First-principles data

Compound, Case, Method, Remark, Segregation energy from the same sort of site in bulk CuAl2 (negative if bound) at the most stable site [eV]
S substituting for Cu at the (101)[010] symmetric tilt grain boundary in θ-CuAl2, 1.08 solute atoms per nm², r2SCAN, not checked against measurements; a lower structure of the clean boundary exists, -0.55